{"formula": "monoclinic Pd₄Ni₃Sn₂", "sg": "C2/m", "xc": "PET-OMat-S (machine-learned potential)", "remark": "without LO-TO splitting", "highest Γ-point phonon frequency [cm⁻¹]": 208}
{"formula": "orthorhombic ordered Zr₀.₇₅Hf₀.₂₅O₂", "sg": "Pmm2", "case": "under +4.5% shear between [100] and [010]", "xc": "DFT (PBEsol)", "remark": "without LO-TO splitting", "highest Γ-point phonon frequency [cm⁻¹]": 687}
{"formula": "trigonal MgSb₂O₆", "sg": "P3̄1m", "xc": "MACE-MPA-0 (machine-learned potential)", "remark": "without LO-TO splitting", "highest Γ-point phonon frequency [cm⁻¹]": 642}
{"formula": "hexagonal ZrPd₂Sb", "sg": "P6₃/mmc", "xc": "PET-OMat-S (machine-learned potential)", "remark": "without LO-TO splitting", "highest Γ-point phonon frequency [cm⁻¹]": 182}
{"formula": "cubic Ca₈Ir", "sg": "Fm3̄m", "xc": "PET-OMat-S (machine-learned potential)", "remark": "without LO-TO splitting", "highest Γ-point phonon frequency [cm⁻¹]": 219}
{"formula": "trigonal Ti₆N₆TeS₂", "sg": "P3̄1m", "xc": "HSE06 hybrid DFT", "remark": "without LO-TO splitting", "highest Γ-point phonon frequency [cm⁻¹]": 691}
{"formula": "Ba2SrWSe6", "sg": "C2/m", "xc": "SG4", "remark": "without LO-TO splitting", "highest Γ-point phonon frequency [cm⁻¹]": 245}
{"formula": "rhombohedral HgAsP", "sg": "R3m", "xc": "HSE06 hybrid DFT", "remark": "doubtful: it relaxed to a cell whose proportions differ from the given one's by over 8%; without LO-TO splitting", "highest Γ-point phonon frequency [cm⁻¹]": 433}
{"formula": "hexagonal ScTi₃N₄", "sg": "P6₃/mmc", "xc": "MACE-MPA-0 (machine-learned potential)", "remark": "without LO-TO splitting", "highest Γ-point phonon frequency [cm⁻¹]": 603}
{"formula": "Zn4PbGeO8", "sg": "C2/m", "xc": "SevenNet-l3i5+D3(BJ) (machine-learned potential)", "remark": "without LO-TO splitting", "highest Γ-point phonon frequency [cm⁻¹]": 607}
{"formula": "tetragonal Co₂CuAl", "sg": "P4/mmm", "xc": "DFT (PBEsol)", "remark": "without LO-TO splitting", "highest Γ-point phonon frequency [cm⁻¹]": 347}
{"formula": "tetragonal Ca₂Ir₄LiSi₃", "sg": "P4̄m2", "xc": "SevenNet-l3i5 (machine-learned potential)", "remark": "without LO-TO splitting", "highest Γ-point phonon frequency [cm⁻¹]": 448}
{"formula": "CoPd4NiSn2", "sg": "Amm2", "xc": "MACE-MPA-0 (machine-learned potential)", "remark": "without LO-TO splitting", "highest Γ-point phonon frequency [cm⁻¹]": 203}
{"formula": "tetragonal Ca₂RuZnO₆", "sg": "I4/m", "xc": "SevenNet-0 (machine-learned potential)", "remark": "without LO-TO splitting", "highest Γ-point phonon frequency [cm⁻¹]": 703}
{"formula": "orthorhombic Co₅Pt₄Ni", "sg": "Pmmm", "xc": "DFT (PBEsol)", "remark": "without LO-TO splitting", "highest Γ-point phonon frequency [cm⁻¹]": 266}
{"formula": "Ni3FeS4", "sg": "I-42m", "xc": "MACE-MPA-0 (machine-learned potential)", "remark": "without LO-TO splitting", "highest Γ-point phonon frequency [cm⁻¹]": 309}